First-principles data

We ran rev-vdW-DF2//r²SCAN+rVV10 on the reaction SiH4(g) + H* → SiH3* + H2(g) (exchange with a surface group; the molecule's Si atom gives one of its own H atoms to the leaving group, and takes the surface's) at a surface C atom at a step's edge on step-and-terrace 4H-SiC(0001) surface, H-covered, with a step height of one bilayer (2.62 nm² supercell) (remark: not checked against measurements) and found that its adsorption energy before reaction (negative if bound) is -0.21 eV, its reaction energy ΔE, separated reactants → separated products is 0.35 eV, its ΔE_rxn from the separated reactants to the adsorbed products, prior to desorption is 0.32 eV and its desorption energy of the gaseous product is 0.03 eV. When the ligand transfer F* + Si(CH3)4 → CH3* + SiF(CH3)3, which hands CH3 to a top Si atom (originally bonded to 3 O and 1 F) on amorphous SiO2 (4.1 F nm⁻²) (1.45 nm² supercell) is calculated with r²SCAN+rVV10 (remark: not checked against measurements; one patch of a glass that a learned potential made), the adsorption energy before reaction (negative if bound) is -0.48 eV, the overall reaction energy, separated reactants to separated products is -0.22 eV, the ΔE_rxn (separated reactants → adsorbed products, before desorption) is -0.53 eV and the product desorption energy is 0.31 eV. We ran ωB97M-V//r²SCAN+rVV10 with a CCSD(T) cluster correction on the reaction SiH4(g) + H* → SiH3* + H2(g) (exchange with a surface group; the molecule's Si atom gives one of its own H atoms to the leaving group, and takes the surface's) at a surface Si atom on hydrogen-passivated silicon (001) 2×1 surface at +1.5% strain parallel to the surface (2.44 nm² supercell) (remark: not checked against measurements) and found that its adsorption energy before reaction (negative if bound) is -0.27 eV, its reaction energy ΔE, separated reactants → separated products is -0.14 eV, its ΔE_rxn from the separated reactants to the adsorbed products, prior to desorption is -0.17 eV and its desorption energy of the gaseous product is 0.04 eV. We ran HSE06-D3(BJ)//r²SCAN+rVV10 with a CCSD(T) cluster correction on the reaction GeCl2(g) + Cl* → GeCl3* (insertion in a surface bond) at a surface Ge atom next to Si on (001)-oriented silicon with a chemisorbed chlorine adlayer (2×1 reconstruction) (cell area 2.36 nm²) (remark: not checked against measurements) and found that its reactant adsorption energy (negative if bound) is -0.40 eV and its reaction energy relative to the separated reactants is -0.77 eV. We ran rev-vdW-DF2//r²SCAN+rVV10 on the reaction Zn(C2H5)2(g) + H* → ZnC2H5* + C2H6(g) (exchange with a surface group; the molecule's C atom bonds to the surface group's H atom, and the rest of the molecule stays on the surface) at a surface P atom on H-covered, 2×2-reconstructed InP(001) surface (1 H atom per dimer, A_cell = 1.39 nm²) (remark: not checked against measurements) and found that its adsorption energy before reaction (negative if bound) is -0.62 eV, its reaction energy ΔE, separated reactants → separated products is -1.25 eV, its ΔE_rxn from the separated reactants to the adsorbed products, prior to desorption is -1.49 eV and its desorption energy of the gaseous product is 0.24 eV. When the reaction N-Zr(NMe2)3* + NH3 → N-Zr(NH2)(NMe2)2* + HNMe2 (co-reactant's ligand exchange; following N-H* + Zr(NMe2)4 → N-Zr(NMe2)3* + HNMe2; the grafted Zr is bonded to one NH and one NH2 of the surface) on β-Si3N4(0001) with mixed NH2 (6.0 per nm²) and NH (6.0 per nm²) termination (1.50 nm² supercell) is calculated with ωB97M-V//r²SCAN+rVV10 with a CCSD(T) cluster correction (remark: not checked against measurements), the adsorption energy before reaction (negative if bound) is -0.63 eV, the reaction energy ΔE, separated reactants → separated products is 0.34 eV, the ΔE_rxn from the separated reactants to the adsorbed products, prior to desorption is -0.41 eV and the desorption energy of the gaseous product is 0.75 eV. When the etch step *Al + *OH + HCl(g) → *Al-Cl + H2O(g) (HCl turning OH into H2O) on amorphous Al2O3 with 7.2 OH per nm² (1.11 nm² cell) is calculated with r²SCAN+rVV10 (remark: not checked against measurements; one patch of a glass that a learned potential made; other bonds change too; the surface is metastable, as it has a lower form), the adsorption energy before reaction (negative if bound) is -0.54 eV. When the ligand transfer F* + SiCl4 → Cl* + SiFCl3, which hands Cl to a top Ti atom (originally bonded to 4 O and 2 F) on fluorinated anatase TiO2 (101) slab with 10.3 F atoms per square nanometre (1.16 nm² supercell) is calculated with HSE06-D3(BJ)//r²SCAN+rVV10 (remark: not checked against measurements), the adsorption energy before reaction (negative if bound) is -0.48 eV, the overall reaction energy, separated reactants to separated products is -0.34 eV, the ΔE_rxn (separated reactants → adsorbed products, before desorption) is -0.77 eV and the product desorption energy is 0.43 eV. When the reaction Ge-H* + Hf(NEtMe)4 → Ge-Hf(NEtMe)3* + HNEtMe (ligand exchange on a hydrogen-ended surface) on Ge(100)-(2×1):H, one H per surface dimer atom (1.28 nm² supercell) is calculated with RPBE//r²SCAN+rVV10 (remark: not checked against measurements), the adsorption energy before reaction (negative if bound) is 0.67 eV, the reaction energy ΔE, separated reactants → separated products is 0.32 eV, the ΔE_rxn from the separated reactants to the adsorbed products, prior to desorption is 1.18 eV and the desorption energy of the gaseous product is -0.86 eV. We ran RPBE//r²SCAN+rVV10 on the reaction N-H* + TiCl4 → N-TiCl3* + HCl (first ligand exchange) on TiN(111), with a full layer of NH in the places of the next N (0.93 nm² supercell) (remark: not checked against measurements) and found that its adsorption energy before reaction (negative if bound) is -0.28 eV, its reaction energy ΔE, separated reactants → separated products is 0.56 eV, its reaction energy from separated reactants to separated products, best site found is 0.37 eV, its ΔE_rxn from the separated reactants to the adsorbed products, prior to desorption is 0.52 eV and its desorption energy of the gaseous product is 0.04 eV. When the ligand transfer F* + TiCl4 → Cl* + TiFCl3, which hands Cl to the added Zr atom (originally bonded to 6 F) on β-ZrF4(100) with one additional formula unit of ZrF4 (1.54 nm² supercell) is calculated with RPBE//r²SCAN+rVV10 (remark: not checked against measurements), the adsorption energy before reaction (negative if bound) is 1.02 eV, the overall reaction energy, separated reactants to separated products is 0.13 eV, the ΔE_rxn (separated reactants → adsorbed products, before desorption) is 0.47 eV and the product desorption energy is -0.34 eV. We ran RPBE//r²SCAN+rVV10 on the reaction Mo(CO)6 → Mo(CO)5* + CO* (dissociative adsorption) on clean tungsten (110) surface (1.13 nm² supercell) (remark: not checked against measurements) and found that its adsorption energy before reaction (negative if bound) is -1.79 eV and its reaction energy relative to the separated reactants is -2.56 eV. We ran r²SCAN+rVV10 on the reaction SiCl4 → SiCl3* + Cl* (dissociative adsorption) on clean molybdenum (110) surface (1.12 nm² supercell) (remark: not checked against measurements) and found that its adsorption energy before reaction (negative if bound) is -0.77 eV and its reaction energy ΔE, separated reactants → product, at the most favorable site found is -3.75 eV. When the etch step CF3I(g) → CF3 (on 1 O and 2 Sr) + I (on 2 Sr) (CF3I breaking its C-I bond) on tetragonal SrTiO3(001) (clean, SrO-terminated) (1.21 nm² supercell) is calculated with HSE06-D3(BJ)//r²SCAN+rVV10 (remark: not checked against measurements), the adsorption energy before reaction (negative if bound) is -1.08 eV and the reaction energy from the separated reactants to the product is -3.96 eV. When the reaction O-H* + AlMe2(OiPr) → O-AlMe(OiPr)* + CH4 (first ligand exchange) on OH-terminated amorphous HfO2 (6.7 OH/nm²) (1.19 nm² supercell) is calculated with RPBE//r²SCAN+rVV10 (remark: not checked against measurements; one patch of a glass that a learned potential made), the adsorption energy before reaction (negative if bound) is -0.49 eV, the reaction energy ΔE, separated reactants → separated products is -1.57 eV, the reaction energy from separated reactants to separated products, best site found is -2.21 eV, the ΔE_rxn from the separated reactants to the adsorbed products, prior to desorption is -1.26 eV and the desorption energy of the gaseous product is -0.31 eV. When the reaction Zn(CH3)2(g) + H* → ZnCH3* + CH4(g) (exchange with a surface group; the molecule's C atom bonds to the surface group's H atom, and the rest of the molecule stays on the surface) at a surface P atom on H-covered, 2×2-reconstructed GaP(001) surface (1 H atom per dimer, A_cell = 1.18 nm²) is calculated with rev-vdW-DF2//r²SCAN+rVV10 (remark: not checked against measurements), the adsorption energy before reaction (negative if bound) is -0.38 eV, the reaction energy ΔE, separated reactants → separated products is -1.09 eV, the ΔE_rxn from the separated reactants to the adsorbed products, prior to desorption is -1.22 eV and the desorption energy of the gaseous product is 0.13 eV.